First-principles data

[r2SCAN] Sc4AsSeS2 in P2/m, #10: Sc 3d partial density of states at the Fermi level per eV per Sc atom = 0.81, As 4s partial density of states at the Fermi level per eV per As atom = 0.004, As 4p partial density of states at the Fermi level per eV per As atom = 0.076, Se 4p partial density of states at the Fermi level per eV per Se atom = 0.078, S 3p partial density of states at the Fermi level per eV per S atom = 0.045
[r2SCAN] BiPtS in P213: nearest-neighbour Pt–S distance = 2.55 Å, nearest-neighbour Bi–S distance = 2.67 Å
[r2SCAN] Sr2Al3Si in Pmm2, #25: bulk modulus B = 49 GPa
[r2SCAN] BaLaPuO6 in P-31c: effective density of states at the valence band edge at 300 K = 4.1e+20 cm^-3, splitting between the top valence band and the next same-spin band = 0.05 eV, depth of the opposite-spin valence-band top below the VBM = 0.02 eV
[r2SCAN] Ho2Ni3Si5 in Ibam, #72: mean atomic volume = 14.7 Å³ per atom
[r2SCAN+rVV10] Sr3SeS2 in Immm: bulk-to-shear modulus ratio = 1.51, longitudinal speed of sound = 4.94 km/s, transverse sound velocity = 2.93 km/s, average elastic wave velocity vm = 3.25 km/s, Debye characteristic temperature = 317 K, theoretical minimum κL = 0.65 W m-1 K-1
[r2SCAN+rVV10] CsRb2Ag3Sb2 in R-3m, #166: average QTAIM atomic volume of Cs = 40.5 Å³, average QTAIM atomic volume of Rb = 28.4 Å³, average QTAIM atomic volume of Ag = 28.2 Å³, average QTAIM atomic volume of Sb = 43.6 Å³
[r2SCAN+rVV10] Y8GeBi3Te4 in R-3m, #166: occupied Bi 6s band centre relative to EF = -11.48 eV, electron occupation of the 6p subshell per bismuth atom = 3.9, occupied Bi 6p band centre relative to EF = -2.89 eV, electron occupation of the 5s subshell per tellurium atom = 1.6, occupied Te 5s band centre relative to EF = -12.65 eV, electron occupation of the 5p subshell per tellurium atom = 4.6